Simulation summary

With PBEsol, we obtain for the band of the bend of OH bonded to Si (mixed with the Si-O stretch of OH bonded to Si; motion of the slab's own bonds; 2 modes per cell) at the reacting site before the step O-HfI3* + H2O → O-HfI2(OH)* + HI (earlier: HfI4 binds at O-H and loses I as HI) on hydroxylated α-cristobalite SiO<sub>2</sub>(101) (single silanols, 4.9 OH/nm²) (A<sub>cell</sub> = 1.6 nm²) (remark: such values missed their lab check in r2SCAN+rVV10) a harmonic vibrational frequency (intensity-weighted average) of 860 cm-1.